{"compound": "orthorhombic Ge2IrY", "space_group": "Immm", "system": "r2SCAN-optimized geometry with lattice parameters a < b < c", "method": "PBEsol + Boltzmann transport with a constant mean free path", "remark": "the same calculation in r2SCAN missed its lab check; so anisotropic that a polycrystal's value can lie far from the mean", "n_H(295 K) from the magnitude of the mean Hall coefficient [×10²² cm⁻³]": 1.27, "μ_H/λ at 295 K (mean free path λ in nm) [cm² V⁻¹ s⁻¹]": 1.94}